DFT results

1. MgAl2O4 (space group #63), O(i), in the growth limit that most favours this defect: r2SCAN with HSE06 band edges (remark: further charges may be stable) defect formation energy E^f for a mid-gap Fermi level 3.92 eV